First-principles data

Ni2Pd [No. 15], +1.6% biaxial strain in the (010) plane, other dimensions held by PW91 -> DOS near EF (about ±0.2 eV) 1.676 states/eV per atom, spin polarization P close to the Fermi level -79.57 %, largest local magnetic moment (spin contribution) 0.717 μ_B
Sn2Au3Co3 [No. 160] by LDA -> average volume per atom 16 Å³/atom